DFT results

According to GGA-PBEsol, Au3BiCo2In2 (Pmm2, orthorhombic) (at 4 GPa) has a longest distance from Au to its first shell of neighbours of 3.412 Å and a change in volume of -3.994 %.